First-principles data

Bi₄Nb₁₀TcTeO₃₆ (P1, no. 1); r²SCAN; bulk modulus B0: 88 GPa
LiNbIrAl (F-43m, no. 216); r²SCAN+rVV10; bulk modulus B0: 184 GPa